First-principles data

rev-vdW-DF2 predicts that N absorbed interstitially just beneath the RhAl(110) surface with Al/Rh termination (1.3 N/nm², most stable site at a depth of 2.15–4.3 Å) has a N vib. freq. (fixed host, min. of 3 modes) of 388 cm-1, a N vib. freq. (fixed host, 2nd highest of 3 modes) of 427 cm-1 and a N local vibrational mode (LVM) frequency, highest of three, host frozen of 780 cm-1.
r2SCAN predicts that an excess nitrogen atom in a-Ru₇₂B₂₈ (in one cell, at the highest saddle of the easiest endless path, with nearby atoms Ru 1.90, Ru 1.92, Ru 2.00, Ru 2.03, B 2.05 Å away) (remark: a learned potential made the glass; no mode is imaginary here, as the unstable one also moves the host) has an ω_min of the three N vibrational modes in the frozen-host approximation of 167 cm-1, an intermediate of the three vibrational eigenfrequencies of the N atom in a static host of 536 cm-1 and a ν_max of the three N modes (host fixed) of 742 cm-1.